Computed values

orthorhombic Ti2WSn (Cmcm) | PET-OMat-S (machine-learned potential) | volume: 17.4 Å³/atom